Calculated properties

With HSE06 on r²SCAN geometries, we obtain for an O atom (bonded to 2 Ga and 1 Zn; 2.53 Å from the defect) at interstitial H (charge -1; as H on metal; nearest metals Ga at 1.7 Å, Zn at 1.7 Å, Zn at 2.8 Å, Ga at 3.1 Å and Zn at 3.2 Å) in amorphous form of InGaZnO4 (remark: such values missed their lab check; a learned potential made the glass; usually not the lowest form at this charge) a quadrupole coupling C_Q of ¹⁷O of 6.52 MHz.